First-principles data

At the GGA-PBEsol level, MgGeN2 in Cm shows a Debye temperature from elastic wave velocities of 616.0 K.
At the GGA-PBEsol level, ScInN2 in R-3m, No. 166 shows a Debye temperature from elastic wave velocities of 593.6 K.
At the BEEF-vdW level, Hg3STeSe in Cc, No. 9 shows a Debye temperature from elastic wave velocities of 132.5 K.
According to GGA-PBEsol, MgSO4 in Cmcm, No. 63 has a Debye temperature from elastic wave velocities of 614.1 K.
At the GGA-PBEsol level, TaNbFe in Imma, No. 74 shows a Debye temperature from elastic wave velocities of 322.2 K.
At the PET-OMat-S (machine-learned potential) level, Al2AsP in C222 shows a Debye temperature from elastic wave velocities of 446.6 K.
According to GGA-PBEsol, TaNi2Ga in P4/mmm, No. 123 has a Debye temperature from elastic wave velocities of 351.3 K.
According to HSE, Ca2PdNiZn in Imm2, No. 44 has a Debye temperature from elastic wave velocities of 290.8 K.
At the GGA-PBEsol level, LaInS2 in R-3m shows a Debye temperature from elastic wave velocities of 227.7 K.
At the GGA-PBEsol level, CuAlSn in F-43m shows a Debye temperature from elastic wave velocities of 285.6 K.
According to GFN1-xTB (tight binding), Ga4AlP5 in Imm2, No. 44 has a Debye temperature from elastic wave velocities of 396.7 K.
According to GGA-PBEsol, AcAgOTe in P4/nmm, No. 129 has a Debye temperature from elastic wave velocities of 221.4 K.
According to GGA-PBEsol, K2NaLiSSe in Pmm2, No. 25 has a Debye temperature from elastic wave velocities of 271.2 K.
At the GGA-PBEsol level, Ga4B3As7 in R3m, No. 160 shows a Debye temperature from elastic wave velocities of 411.1 K.
At the HSE level, MoIr5 in Cmmm, No. 65 shows a Debye temperature from elastic wave velocities of 466.0 K.
According to PET-MAD-S 1.6 (machine-learned potential), Zr3WO8 in P1, No. 1 has a Debye temperature from elastic wave velocities of 526.0 K.
According to HSE, NiPdAg4 in Pmmm has a Debye temperature from elastic wave velocities of 248.1 K.
According to GGA-PBEsol, Ru3WO8 in Immm has a Debye temperature from elastic wave velocities of 515.5 K.
At the MACE-MPA-0 (machine-learned potential) level, Sc3Al3P2O6 in C2/m, No. 12 shows a Debye temperature from elastic wave velocities of 452.3 K.
At the GGA-PBEsol level, AuAgSn4 in P2/m, No. 10 shows a Debye temperature from elastic wave velocities of 92.78 K.
At the GGA-PBEsol level, YTlSnI6 in P312 shows a Debye temperature from elastic wave velocities of 90.46 K.
According to GGA-PBEsol, CaAlBiO in P63mc has a Debye temperature from elastic wave velocities of 273.7 K.
At the HSE level, WMoN2 in P3m1, No. 156 shows a Debye temperature from elastic wave velocities of 412.4 K.
At the PET-OMat-S (machine-learned potential) level, In2AlP2As in Cm shows a Debye temperature from elastic wave velocities of 313.9 K.